r²SCAN+SOC gives Ag1 Au1 Sn8 in #21 (+2% biaxial (100) strain at constant perpendicular cell length) (remark: doubtful) a density of states within about 0.2 eV of the Fermi level of 0.436 states/eV per atom and an energy relative to the unstrained cell of 7.789 meV/atom.